Computed values

* CdCON2H4Cl2 (space group P-1), O on N's site, site 2i at 0.23 0.84 0.42, in equilibrium with the phases into which the crystal would decompose: r2SCAN+rVV10 with HSE06 band edges defect formation energy ΔH_D,q (q = +1, E_F = E_V) -1.50 eV, defect formation energy ΔH_D,q (q = 0, E_F = E_V) 2.28 eV, defect formation energy ΔH_D,q (q = -1, E_F = E_V) 6.64 eV
* MnFe₂B₄ (space group #71), (001) surface, Fe-terminated, with B beneath: DFT (r2SCAN) vacuum work function 4.08 eV
* MgSiO3 (space group Pbca), P on Si's site, site 8c at 0.05 0.73 0.66: DD-RSH-CAM E(+/-) - E_VBM 7.34 eV, E_CBM - E(+/-) 1.87 eV
* CuAu-I ordered InGaAs₂ (space group #115), complex formed by an As vacancy and a Zn dopant on a Ga site, ordered mixed crystal: hybrid DFT (HSE06) total magnetic moment in charge state +2 0 μ_B, total magnetic moment in charge state 0 0 μ_B
* Bi₆VO₁₂ (space group #148), (011̄2) surface, Bi-terminated, with O beneath: DFT (r2SCAN) vacuum work function 4.92 eV
* Sr₅W₃O₁₄ (space group #9), (001) surface, Sr-terminated, with Sr and O beneath: DFT (r2SCAN) E − E_VBM of occupied surface states 0.37 eV, energy separation of unfilled surface states below the conduction-band bottom 0.14 eV, direction-averaged surface stress (tensile positive) -1.9 N/m
* TiCoP (space group #62), (001) surface, Co-terminated, with P beneath: DFT (r2SCAN) direction-averaged surface stress (tensile positive) 2.1 N/m
* Co₇NiSi₁₆ (space group #225), Sr in dilute solid solution: DFT (r2SCAN) (remark: it replaces Si) heat of solution ΔH_sol at the solubility limit 5.41 eV, solute misfit volume 20.1 Å³ per solute atom
* K₃PaSn₂S₆ (space group #12), W dopant on a Pa site: r2SCAN+rVV10 with HSE06 band edges free-to-bound emission linewidth at 300 K (hole capture in charge state -1) 0.31 eV
* SrCuSeF (space group #129), Br dopant on a Se site, in the growth regime where the defect forms most readily: r2SCAN with HSE06 band edges formation energy (E_F = E_g/2) 1.70 eV
* Y₃Ge₄ (space group #63), (010) surface, terminated by half a plane of Ge, with Y beneath: DFT (r2SCAN) vacuum work function 3.19 eV
* CuAu-ordered Ga₂SbAs (space group #115), Sb vacancy: r2SCAN+rVV10 with HSE06 band edges (remark: further charges may be stable) E(+/-) - E_VBM 0.03 eV, E_CBM - E(+/-) 0.64 eV
* Mo₂SeS₃ (space group #187), Se vacancy, in the growth regime where the defect forms most readily: r2SCAN+rVV10 with HSE06 band edges defect formation energy ΔH_D,q (q = 0, E_F = E_V) 1.38 eV, defect formation energy ΔH_D,q (q = -2, E_F = E_V) 3.55 eV
* Pt₂SnS₆ (space group #12), F dopant on a S site, on the 4i (0.33, 0, 0.9) site: r2SCAN+rVV10 with HSE06 band edges zero-phonon line for electron capture in charge state +1 0.97 eV, Franck–Condon relaxation energy on electron trapping by the +1 charge state 0.71 eV, average phonon energy for electron capture in charge state +1 17 meV, lower limit on the Huang–Rhys factor for electron capture by a center of charge +1 40.6, classical electron capture barrier ΔE_b (initial charge +1) 0.03 eV
* dicopper trioxide (space group #167), (0001) surface, Cu-terminated, with 3 O beneath, from the bulk band edges: hybrid DFT (HSE06) IP 7.42 eV
* cubic SrVO3 (space group Pm-3m): r2SCAN+U V magnetic moment 0.87 μ_B, O magnetic moment -0.04 μ_B
* KGaH4 (space group Pnma), self-trapped hole: DFT (r2SCAN) stabilisation energy of the self-trapped state 1.75 eV, energy level above the valence band maximum 4.42 eV, distortion energy E_dist 2.67 eV
* SrMgCo₂F₈ (space group #10), (011) surface, terminated by half a plane of MgF₂, with F beneath, from the bulk band edges: hybrid DFT (HSE06) IP 7.32 eV
* Mg₄P₆ON₁₂ (space group #217), (211) surface, terminated by half a plane of N, with 2 P beneath, from the bulk band edges: hybrid DFT (HSE06) conduction band minimum below the vacuum level 2.42 eV
* perovskite YRuO₃, (001) surface, terminated by 2 O, with O beneath: DFT (r2SCAN) theoretical surface band gap 0.31 eV
* Zr₆CO (space group #163), (0001) surface, terminated by half a plane of O, with 3 Zr beneath: DFT (r2SCAN) Δz of surface O (positive away from the slab center) -0.37 Å
* fct CoPt, Pd in dilute solid solution: DFT (r2SCAN) (remark: it replaces Co; with a chemical potential of -0.1 eV for the replaced atom) dissolution energy from the elemental solute 0.08 eV
* zinc-blende gallium(III) phosphide, complex formed by a H interstitial and a S dopant on a P site: DFT (r2SCAN) pair binding energy for S_P⁺ + Hᵢ⁺ → (S_P–Hᵢ)²⁺ (positive means attraction) -0.45 eV, pair binding energy for S_P⁺ + Hᵢ⁻ → (S_P–Hᵢ)⁰ (positive means attraction) 0.88 eV
* Ni2MnIn (space group Fm-3m), (100) surface, ending in 2 Ni over MnIn: DFT (r2SCAN) vacuum work function 4.15 eV